Calculated properties

Crystal & Space group & Case & Functional & Remark & Result \\
\hline
diamond cubic Si & Fd$\bar{3}$m & Ge at a substitutional site next to Se at a substitutional site, charge +1, spin 1/2, about C3v symmetry, nucleus: Si with 4 Si at 2.35 to 2.36 Å, 7.93 Å from the atom with the most spin, mean of 3 alike & DFT-HSE06 & probably depends on the cell's size; the isotropic part lacks core polarization & ²⁹Si isotropic hyperfine coupling constant -10.2 MHz; ²⁹Si anisotropic HFCC A$_{aniso}$ (A∥ = A$_{iso}$ + 2A_aniso) -0.56 MHz \\
gaseous Rh(O)H2 & - & name: dihydridooxorhodium & binary-encounter-Bethe (BEB) theory on G0W0 levels//ωB97X-D3(BJ) & not checked against measurements & Maxwellian electron-impact ionization rate coefficient at T$_e$ = 2 eV 2.2e-16 m³/s; Maxwellian electron-impact ionization rate coefficient at T$_e$ = 3 eV 1.8e-15 m³/s; Maxwellian electron-impact ionization rate coefficient at T$_e$ = 5 eV 1.1e-14 m³/s; Maxwellian electron-impact ionization rate coefficient at T$_e$ = 10 eV 5.8e-14 m³/s \\
bilayer of GaSe-type GaInTe2 (Te-Ga-In-Te from the bottom) on GaSe-type GaInTe2 (Te-In-Ga-Te from the bottom) sliding from AbbA BccB to AbbA CaaC stacking & - & stacking sequence read from the bottom up, capital letters denote anions & optB86b-vdW & not checked against measurements; sensitive to the choice of valence shells & Frenkel-Kontorova shear soliton energy 0.707 eV/nm; tensile domain wall energy γ$_{DW}$ from the Frenkel-Kontorova model 1.147 eV/nm; width of a tensile domain wall in the Frenkel–Kontorova model 5.39 nm \\
dangling bond on a Ga atom bonded to three N, with Cl added, near the interface of SiO$_2$ on the polar orientations of GaN & - & Ga-face GaN(0001)/SiO$_2$, interface no. 1, 0.6 Å on the GaN side & DFT-r2SCAN & one site in one model; one charge is only metastable; a lower structure may be missing; the passivant doesn't stay bonded at the defect; the defect moves or rebonds away from this site; the same calculation in HSE06 missed its lab check & 0/-1 CTL relative to the GaN VBM 2.82 eV \\
HfZrO$_4$ & Pc & substitutional La on the Hf site next to substitutional W on the Hf site, polar o-phase, (001) planes stacked Hf/Zr/Hf/Zr, q = +1 & DFT-r2SCAN & such values missed their lab check & initial-state O 1s core-level binding energy shift relative to the pristine crystal for an atom 1.0 Å from the defect center 1.59 eV; initial-state O 1s core-level binding energy shift relative to the pristine crystal for an atom 2.2 Å from the defect center -0.03 eV; O 1s BE shift vs. the defect-free crystal in the initial-state approximation (single atom 2.5 Å from the defect centre, 3rd highest in value of 3 environments at this distance) -0.17 eV; initial-state ΔE$_B$(O 1s) w.r.t. perfect crystal (one atom at r = 2.5 Å from defect center, 2nd highest value of 3 site types at this r) 0.85 eV; initial-state O 1s core-level binding-energy shift relative to the perfect crystal (single atom 2.5 Å from the defect center, highest value among 3 inequivalent sites at that distance) 0.91 eV; initial-state O 1s core-level binding energy shift relative to the pristine crystal for an atom 2.6 Å from the defect center 0.30 eV \\
CH$_3$OH(ads) → CH$_2$OH(ads) + H(ads) on Al-terminated NiAl(100) & - & - & rev-vdW-DF2 & - & r(C···H) of the scissile bond in the transition structure 1.47 Å; ν‡ (magnitude of the imaginary frequency, fixed slab) 1301 1/cm; net Bader charge of the adsorbate at the transition state -0.88 e; zero-point vibrational energy correction to the forward reaction barrier -0.20 eV \\
transition state of the gas-phase protolysis MoO2I2 + HN(CH3)2 → MoO2(N(CH3)2)I + HI & - & on the singlet surface & ωB97X-D3(BJ) & - & distance between the Mo and I atoms of the bond being broken 4.36 Å; Mo-I Mayer bond order (breaking bond) 0.07; distance between the H and N atoms of the bond being broken 1.28 Å; H-N Mayer bond order (breaking bond) 0.37; r_Mo–N (forming bond) 2.00 Å; Mo–N Mayer bond order (forming bond) 0.77 \\
wurtzite ZnS with Ca on 25% of the cation sites & - & stress-free, one quasi-random Zn36Ca12S48 cell, uniform polarization reversal through the layered hexagonal structure & r²SCAN+rVV10 & this method missed its lab check; real films switch at far lower fields & ideal coercive field from the steepest point of the switching energy profile, forward 23.8 MV/cm; ideal coercive field from the steepest point of the switching energy profile, backward 21.2 MV/cm \\